Simulation summary

- tetragonal LaAuSe (space group P4/nmm, tetragonal): r2SCAN+rVV10 ε″ (interband, 3 eV) 8.5, ε″ (interband, 5 eV) 9.3
- monoclinic Au2CuAl (space group C2/m, monoclinic): r²SCAN ε″ (interband, 0.5 eV) 46, ε″ (interband, 0.75 eV) 25, ε″ (interband, 1 eV) 14, ε″ (interband, 1.25 eV) 9.7, ε″ (interband, 1.5 eV) 9.4, ε″ (interband, 2 eV) 10
- orthorhombic Ba2PdZn3 (space group Fmmm, orthorhombic): r²SCAN ε″ (interband, 0.5 eV) 56, ε″ (interband, 0.75 eV) 41, ε″ (interband, 1 eV) 31, ε″ (interband, 1.25 eV) 25, ε″ (interband, 1.5 eV) 19, ε″ (interband, 2 eV) 9.8
- Ca3Au2Si4 (space group C2/m): r²SCAN ε″ (interband, 3 eV) 11, ε″ (interband, 5 eV) 6.9
- Ti2In5 (space group P4/mbm): r²SCAN ε″ (interband, 0.5 eV) 41, ε″ (interband, 0.75 eV) 39, ε″ (interband, 1 eV) 43, ε″ (interband, 1.25 eV) 36, ε″ (interband, 1.5 eV) 29, ε″ (interband, 2 eV) 24
- C14 Laves phase TiFe2: r²SCAN ε″ (interband, 0.5 eV) 58, ε″ (interband, 0.75 eV) 59, ε″ (interband, 1 eV) 33, ε″ (interband, 1.25 eV) 35, ε″ (interband, 1.5 eV) 38, ε″ (interband, 2 eV) 33
- CaMgNi3B (space group P6/mmm): r²SCAN ε″ (interband, 0.5 eV) 36, ε″ (interband, 0.75 eV) 40, ε″ (interband, 1 eV) 35, ε″ (interband, 1.25 eV) 27, ε″ (interband, 1.5 eV) 22, ε″ (interband, 2 eV) 17
- tetragonal HfNbGe2Sb2 (space group P4mm, tetragonal): r²SCAN ε″ (interband, 3 eV) 23, ε″ (interband, 5 eV) 17
- SrAu3Sc4O12 (space group Im-3): r²SCAN ε″ (interband, 3 eV) 2.4, ε″ (interband, 5 eV) 7.3
- Ca2MgZn2 (space group Cmmm): r²SCAN ε″ (interband, 3 eV) 4.8, ε″ (interband, 5 eV) 2.8
- tetragonal W2Ru5SiB2 (space group P4/mbm, tetragonal): r²SCAN ε″ (interband, 0.5 eV) 17, ε″ (interband, 0.75 eV) 14, ε″ (interband, 1 eV) 20, ε″ (interband, 1.25 eV) 25, ε″ (interband, 1.5 eV) 29, ε″ (interband, 2 eV) 29
- orthorhombic Rb2ScSe3 (space group Cmcm, orthorhombic): r2SCAN+rVV10 ε″ (interband, 0.5 eV) 0.00, ε″ (interband, 0.75 eV) 0.00, ε″ (interband, 1 eV) 0.04, ε″ (interband, 1.25 eV) 0.30, ε″ (interband, 1.5 eV) 0.35, ε″ (interband, 2 eV) 0.39
- tetragonal Sr2YPt4Sn3 (space group P-4m2, tetragonal): r²SCAN ε″ (interband, 0.5 eV) 71, ε″ (interband, 0.75 eV) 49, ε″ (interband, 1 eV) 30, ε″ (interband, 1.25 eV) 21, ε″ (interband, 1.5 eV) 19, ε″ (interband, 2 eV) 11
- tetragonal Yb7Ni4InGe12 (space group P4/m, tetragonal): r²SCAN ε″ (interband, 3 eV) 17, ε″ (interband, 5 eV) 9.1
- YMg2Au2Ga2 (space group R-3m): r²SCAN ε″ (interband, 3 eV) 11, ε″ (interband, 5 eV) 7.5
- hexagonal Zr4AlC2S (space group P-6m2, hexagonal): r²SCAN ε″ (interband, 3 eV) 12, ε″ (interband, 5 eV) 9.2
- monoclinic BaLa4Se5 (space group C2/m, monoclinic): r2SCAN+rVV10 ε″ (interband, 3 eV) 1.1, ε″ (interband, 5 eV) 7.8
- orthorhombic Mg5Pt6Sn (space group Cmmm, orthorhombic): r²SCAN ε″ (interband, 3 eV) 11, ε″ (interband, 5 eV) 5.6
- cubic Zr4Ru7P6 (space group Im-3m, cubic): r²SCAN ε″ (interband, 3 eV) 23, ε″ (interband, 5 eV) 13
- rhombohedral Ba3Pt7Sn2 (space group R-3m, rhombohedral): r²SCAN ε″ (interband, 3 eV) 10, ε″ (interband, 5 eV) 7.0
- orthorhombic Ba2AgSn3 (space group Fmmm, orthorhombic): r²SCAN ε″ (interband, 3 eV) 13, ε″ (interband, 5 eV) 5.6
- monoclinic Cu2Ag3Au4 (space group C2/m, monoclinic): r²SCAN ε″ (interband, 0.5 eV) 63, ε″ (interband, 0.75 eV) 26, ε″ (interband, 1 eV) 9.5, ε″ (interband, 1.25 eV) 4.7, ε″ (interband, 1.5 eV) 2.9, ε″ (interband, 2 eV) 3.4
- orthorhombic LuNiH4 (space group Cmcm, orthorhombic): r²SCAN ε″ (interband, 3 eV) 6.4, ε″ (interband, 5 eV) 4.8
- Sr2Ag4Sb3As (space group P-4m2): r2SCAN+rVV10 ε″ (interband, 3 eV) 14, ε″ (interband, 5 eV) 6.5